First-principles data

* olivine-type calcium thiosilicate: an estimate of Ce³⁺'s light (r2SCAN+U ΔSCF and a learned potential's force constants) estimated Ce³⁺ Stokes shift 0.30 eV, estimated spectral width of each of the two luminescence bands of trivalent cerium at 300 K 216 meV
* CaHf(PO$_{4}$)$_{2}$ (space group C2/m): an estimate of Ce³⁺'s light (r2SCAN+U ΔSCF and a learned potential's force constants) estimated Ce³⁺ Stokes shift 0.14 eV, estimated spectral width of each of the two luminescence bands of trivalent cerium at 300 K 154 meV